| formula | system | method | remark | thermodynamic energy threshold E_thr at 0 K [eV] |
|---|---|---|---|---|
| electron-impact ion-pair formation from gas-phase RhClBr giving RhCl⁺ and Br⁻ | - | r2SCAN-D4//ωB97X-D3(BJ) | not checked against measurements | 8.44 |
| gas-phase dissociative electron attachment e⁻ + SnCl(OEt) → SnCl + OEt⁻ | - | CCSD(T)//ωB97X-D3(BJ) | not checked against measurements | 1.89 |
| gas-phase dissociative electron attachment e⁻ + ZrCl4(SMe2) → ZrCl3(SMe2)⁻ + Cl | - | PBE0-D3(BJ)//ωB97X-D3(BJ) | not checked against measurements; a ground state's spin is unsure | 3.70 |
| electron-impact ion-pair formation from gas-phase C2F5Br giving C2F5⁺ and Br⁻ | parent molecule: bromopentafluoroethane | CCSD(T)//ωB97X-D3(BJ) | not checked against measurements | 8.91 |
| fragmentation of an isolated GeF3(NH2) molecule into GeF3⁻ and NH2 upon electron attachment | - | PBE0-D3(BJ)//ωB97X-D3(BJ) | not checked against measurements | 0.07 |
| gas-phase negative ion formation via e⁻ + AlHF → AlF + H⁻ | - | ωB97M-V//ωB97X-D3(BJ) | not checked against measurements | 0.46 |
| gas-phase dissociative electron attachment e⁻ + SiF(NMe2)2 → SiF(NMe2) + NMe2⁻ | - | PBE0-D3(BJ)//ωB97X-D3(BJ) | not checked against measurements | 1.53 |
| gas-phase dissociative electron attachment e⁻ + GaMe(NH2) → GaMe + NH2⁻ | - | PBE0-D3(BJ)//ωB97X-D3(BJ) | not checked against measurements | 1.58 |
| dissociative electron ionisation of an isolated SbOF2 molecule into SbOF⁺, atomic fluorine and 2 outgoing electrons | - | B2GP-PLYP-D3(BJ)//ωB97X-D3(BJ) | not checked against measurements | 13.29 |
| the gas-phase dissociative electron attachment e⁻ + CoH(CO)2 → Co(CO)2⁻ + H | - | r2SCAN-D4//ωB97X-D3(BJ) | not checked against measurements; a ground state's spin is unsure | 1.16 |
| dissociative electron ionisation of an isolated WCl2Br2 molecule into WCl2Br⁺, atomic bromine and 2 outgoing electrons | - | B2GP-PLYP-D3(BJ)//ωB97X-D3(BJ) | not checked against measurements; a ground state's spin is unsure | 11.42 |
| gas-phase dissociative electron attachment e⁻ + AlMe2(tBu) → AlMe2⁻ + tBu | - | ωB97M-V//ωB97X-D3(BJ) | not checked against measurements | 2.11 |
| gas-phase negative ion formation via e⁻ + SiClI → SiI + Cl⁻ | - | CCSD(T)//ωB97X-D3(BJ) | not checked against measurements | 0.71 |
| the gas-phase dissociative electron attachment e⁻ + BiF3 → BiF2⁻ + F | - | ωB97M-V//ωB97X-D3(BJ) | not checked against measurements; a ground state's spin is unsure | 2.61 |
| gas-phase ion-pair formation e⁻ + GeCl2(OtBu) → GeCl2⁻ + OtBu⁺ (rearranged) + e⁻ | - | ωB97M-V//ωB97X-D3(BJ) | not checked against measurements | 6.11 |
| gas-phase dissociative ionization e⁻ + SnMe3(NHtBu) → SnMe2(NHtBu)⁺ + CH3 + 2 e⁻ | - | PBE0-D3(BJ)//ωB97X-D3(BJ) | not checked against measurements | 8.68 |